DFT results

PBEsol gives Al<sub>15</sub>La<sub>3</sub>Si<sub>5</sub>O<sub>37</sub> in #9 (remark: doubtful: the cell isn't fully relaxed) a bulk elastic modulus of 107 GPa.

MACE-MPA-0 (machine-learned potential) predicts that CoPt<sub>2</sub>Mo in #63 has a bulk elastic modulus of 270 GPa.